Crystal & Space group & Case & Method & Remark & Result \\
\hline
tetragonal AsLaRh & I41md & - & DFT (PBEsol) & - & energy of formation -1.1 eV per atom \\
ZrTiNbN3 & P3m1 & - & PET-MAD-S 1.6 (machine-learned potential) & - & volume 11 Å³ per atom \\
monoclinic GeS3SiTe & P2 & 2 + 2 superlattice & DFT (PBE) & - & mean electron mass 0.81 electron masses \\
orthorhombic Al4As4GaInP2 & Pmm2 & 2 + 2 superlattice & GFN1-xTB (tight binding) & - & volume 22 Å³ per atom \\
NbSSe & - & 2D slab, two layers, parallel, Se over Nb & PBE+D3(BJ) & - & lattice constant a 3.364 Å; mean distance to the nearest neighbour 2.509 Å; height between the outermost atoms 9.364 Å; spacing of the two layers' centres 6.116 Å \\
Ta2MoCo & Fm-3m & - & DFT (PBE) & - & theoretical band gap 0.0 eV \\
MoSTe & - & 2D slab, two layers, parallel, Te over S & hybrid DFT (HSE06) & doubtful & electron affinity 5.9 eV \\
tetragonal CuMn2NiSb2 & P-4m2 & - & SCAN & doubtful: it includes the strain energy of another functional's geometry & energy of formation -0.3 eV per atom \\